DFT results

Within r2SCAN+rVV10, the reaction C=C + HBr → C(Br)-CH of one molecule with one C=C bond in hydrogenated a-C containing 36 atom % H (C₉₆H₅₄ supercell) (at one 1.34 Å bond picked as typical, with the attacked C bonded to 1 H and 2 C, and the double bond's other C to 3 C at angles of 113° and 127° to the bond, in the product) (remark: the glass is a bond-switching model) is found to have a distance from the attacked C to the double bond's other C of 1.52 Å, a distance between the attacked C and the Br of the molecule of 1.95 Å, a separation between the incoming molecule's Br and the transferred H of 2.35 Å and a distance from the double bond's other C to the transferred H of 1.08 Å.